Computed values

When a surface O atom (bonded to Hf, and to Ti of the adsorbate; accepting an H bond from O; level with the adsorbate-free surface's top heavy atom) beside the adsorbed product of the step O-H* + Ti(OiPr)4 → O-Ti(OiPr)3* + iPrOH on hydroxylated monoclinic HfO2(-111), with 2.3 terminal OH and 2.3 bridging OH per nm² (coverage 0.76 per nm²) is calculated with r²SCAN on r²SCAN+rVV10 geometries (remark: the product may have lower forms), the ground-state q_Bader(O) is -1.15 e and the final-state Bader charge of O, including the core-hole charge is -0.72 e.